First-principles data

| Formula | Space group | Case | Method | Result | lab value |
|---|---|---|---|---|---|
| InC3Br | No. 166 | - | hybrid DFT (HSE06) | calculated smallest direct band-gap energy E_g,dir 0.06 eV | - |
| Ga5Si2As5(001) slab | No. 114 | - | DFT (r2SCAN) | valence band maximum below the vacuum level 5.0 eV | - |
| AgCd2GaSe2S2 | No. 8 | - | r2SCAN+rVV10 | crystallographic density D_x 5.26 g/cm^3; energy above the convex hull of competing phases 84 meV per atom; cohesive energy 3.14 eV per atom | - |
| ZnO2 | Pa-3 | - | r2SCAN+rVV10 | crystallographic density D_x 5.65 g/cm^3; energy above the convex hull of competing phases 185 meV per atom; cohesive energy 3.41 eV per atom | density = 5.5 g/cm³ |
| Sc5S4Cl2 | No. 164 | - | DFT (PBEsol) | Allen–Dynes logarithmic average frequency 17.3 meV; λ_L (clean limit) 60 nm; superconducting coherence length in the clean limit 79 nm; superconducting gap variation over the Fermi surface 56 %; twice the first moment of the Eliashberg function α²F(ω) 308 meV² | - |
| Fe2CoP6 | No. 10 | - | DFT (r2SCAN) | formation energy -0.5 eV per atom | - |
| LiHfRhSn | No. 216 | - | DD-r2SCANH with spin-orbit coupling | smallest vertical gap relative to the band gap E_g, both from DD-r2SCANH 0.53 eV | - |
| NaLiSrMgF6 | P21 | - | DFT (r2SCAN) | crystallographic density D_x 3.60 g/cm^3; energy above the convex hull of competing phases 38 meV per atom; cohesive energy 4.77 eV per atom | - |
| Ir3Si2(10-14) slab | No. 167 | - | DFT (r2SCAN) | work function Φ 4.9 eV | - |
| Ta4OsBeSi2 | No. 140 | - | DFT (PBEsol) | elastic shear modulus 123 GPa; Young modulus 314 GPa | - |
| Pt3P3S3Cl(010) slab | No. 9 | - | DFT (r2SCAN) | specific surface energy 1.0 J/m2 | - |
| Mg3N2 | P-3m1 | - | hybrid DFT (HSE06) | calculated smallest direct band-gap energy E_g,dir 2.83 eV; crystallographic density D_x 2.94 g/cm^3; energy above the convex hull of competing phases 132 meV per atom | Mg3N2 (Mn2O3 type, Ia-3): density = 2.712 g/cm³; Mg3N2 (anti-bixbyite, Ia-3): band gap = 2.8 eV |
| Cs4FeRuO6 | No. 38 | - | r2SCAN+U | volume 20 Å^3/atom | - |
| LiSm9Ir4O24 | I41 | - | DFT (r2SCAN) | volume 13 Å^3/atom | - |
| Ni2InO4 | No. 227 | transition: Curie | r2SCAN linear response, Monte Carlo | T_C (linear response) 213 K | - |
| MgBeMn2Ga3AlMo3O16 | No. 156 | temperature: 300 | Boltzmann equation in r2SCAN | ⟨Γ/ω⟩ (phonon BTE, r2SCAN, 300 K) 1.37 %; relative coherence contribution to the lattice thermal conductivity at 300 K (BTE, r2SCAN) 4.26 % | - |